First-principles data

We ran r²SCAN on Mo₃Co₄Sn₂ (P3̄m1, trigonal) ([11̄00]–[0001] shear strain: +3.38%) and found that its magnetic moment per atom is 0.81 μ_B/atom.
We ran r²SCAN on Sc5HfN5 (C2/m) (at 3 GPa) and found that its maximum first-shell bond length around hafnium is 2.239 angstrom and its dilatation ΔV/V is -1.503 %.